DFT results

the reaction SiBr* + H* → HBr* + Si* on Si-terminated tetragonal MoSi2(112)
functional: rev-vdW-DF2
remark: not checked against measurements; the surface itself rearranges
energy of reaction with all species adsorbed separately: 1.21 eV